First-principles data

Task: estimate the HSE06 result for the NbRuNiAl (110) surface (space group No. 216) (8.6 Å slab).
Answer: DOS near EF (about ±0.2 eV) 0.442 states/eV per atom

Q: What does HSE06 give for a neutral vacancy on the Cu sublattice in NbCo4Cu (space group No. 216) (cell size N_atoms = 24) (remark: doubtful)?
A: The total magnetic moment per cell is 23.87 Bohr magnetons.